Simulation summary

| crystal | symmetry | case | method | remark | result |
|---|---|---|---|---|---|
| N1 V2 | P3̄1m | bismuth dopant on a vanadium site, rich limits from the elemental reference phases or the onset of spontaneous vacancy formation, neglecting secondary compound phases | RPBE on r²SCAN geometries | not checked against measurements | solution energy of Bi under V-rich conditions, relative to bulk Bi 6.36 eV; solution energy of Bi under N-rich conditions, relative to bulk Bi 5.09 eV |
| N2 Ta1 Ti1 | I4₁/amd | H bound to the N vacancy, H at N vacancy, 3 Ti and 3 Ta neighbours, vacancy formation included, H₂ gas and elemental N references | PBEsol on rescaled r²SCAN geometries | not checked against measurements; the real crystal is probably full of vacancies, unlike this ideal one | heat of solution without zero-point correction 2.17 eV; E_sol incl. r2SCAN ZPE 2.23 eV |
| amorphous Al3O3N | - | one N2 molecule, at one cell's lowest site, centred 2.53 Å from the nearest atom of the undisturbed glass, closest contact N to O 2.59 Å | rev-vdW-DF2 on r²SCAN+rVV10 geometries | not checked against measurements; a learned potential made the glass; bonds of the glass change; for the intact gas, which may also react with the glass | E(host + dissolved gas) − E(host) − E(free gas) 1.18 eV |
| Hf1 N1 | Fm3̄m | cadmium dopant on a nitrogen site | DFT-r2SCAN | not checked against measurements | solution energy of Cd relative to bulk Cd and N₂ 10.63 eV |